Computed values

## 4H-silicon carbide [P6_3mc], Be_{Si}–P_{Si} pair, 4H polytype, charge 0, spin 1/2, on the hexagonal site of Si and the quasi-cubic site of Si, about C1 symmetry, nucleus: Si with 4 C at 1.86 to 1.90 Å, 1.86 Å from the atom with the most spin, the 3rd highest in isotropic coupling's size of 3 such
DD-PBE0 on HSE06 geometries results
remark: the isotropic part lacks core polarization
isotropic ²⁹Si hyperfine coupling a: 22.5 MHz
axial ²⁹Si hyperfine coupling b (A∥ = a + 2b): 0.37 MHz

## silicon-I, point defect Rh_{i}, charge +1, spin 1, about Td symmetry, nucleus: Si with 4 Si at 2.36 to 2.40 Å and 1 Rh at 2.75 Å, 2.75 Å from the atom with the most spin, mean of 6 alike
HSE06 results
remark: rough, as it's sensitive to the k-mesh; the isotropic part lacks core polarization
isotropic ²⁹Si hyperfine coupling a: -4.47 MHz
axial ²⁹Si hyperfine coupling b (A∥ = a + 2b): -2.32 MHz